DFT results

BNbO4 (space group F-43m) ((001) biaxial strain, ε = +2%) was studied in HSE06, where its calculated band-gap energy equals 5.87 eV.
Within HSE06, the calcium scandium hafnium oxide CaSc2HfO6 (space group R-3) is found to have a calculated smallest direct gap of 6.316 eV.
Within r2SCAN, the thallium tin zinc telluride Tl2SnZn2Te4 (space group C2/m) is found to have a V/N of 32.1 Å^3/atom.
Within r²SCAN+SOC, the zirconium titanium tantalum silicide Zr3TiTa4Si4 (space group Amm2) is found to have a calculated band-gap energy of 0.00 eV.